Computed values

## MgMo$_2$O$_4$ (space group Fd$\bar{3}$m), (111) face
r²SCAN+U results
γ$_{surf}$: 1.8 J/m^2

## AsSc$_4$Se$_3$ (space group Pmmm), (102) face
r²SCAN+rVV10 results
γ$_{surf}$: 0.7 J/m^2

## Lu$_2$O$_5$Zr (space group C2/c), (10$\bar{1}$) face
r2SCAN results
γ$_{surf}$: 1.3 J/m^2

## InPbTe$_2$ (space group R$\bar{3}$m), (10$\bar{1}$7) face
r²SCAN+rVV10 results
γ$_{surf}$: 0.4 J/m^2

## YFe2GaC (space group Cmcm), (111) surface
r2SCAN results
γ$_{surf}$: 1.9 J/m^2

## As$_3$CoMn$_3$Ru$_2$ (space group Amm2), (120) face
r2SCAN results
γ$_{surf}$: 1.2 J/m^2

## Ni$_3$Pt$_2$ (space group P$\bar{1}$), (20$\bar{1}$) face
r2SCAN results
γ$_{surf}$: 1.8 J/m^2

## HfIr$_3$Mg$_2$ (space group Cmmm), (100) face
r2SCAN results
γ$_{surf}$: 2.2 J/m^2

## Zn2As2O7 (space group C2/m), (001) surface
r²SCAN+rVV10 results
γ$_{surf}$: 0.8 J/m^2

## Heusler Co$_2$MnSi, (100) face
r2SCAN results
γ$_{surf}$: 2.6 J/m^2

## N$_3$TaTh (space group Pm$\bar{3}$m), (211) face
r²SCAN+rVV10 results
remark: perhaps lowered by a distortion
γ$_{surf}$: 1.2 J/m^2

## Ta2Co3Si (space group P63/mmc), (10-12) surface
r2SCAN results
γ$_{surf}$: 2.9 J/m^2

## Hg2SnS2Br2 (space group P21/c), (001) surface
r²SCAN+rVV10 results
γ$_{surf}$: 0.3 J/m^2

## Ag3SeF2 (space group P21/c), (010) surface
r²SCAN+rVV10 results
γ$_{surf}$: 0.6 J/m^2

## CdMg$_3$Se$_4$ (space group P$\bar{4}$3m), (331) face
r2SCAN results
γ$_{surf}$: 0.6 J/m^2

## ScWN3 (space group C2/c), (22-1) surface
r2SCAN results
γ$_{surf}$: 1.4 J/m^2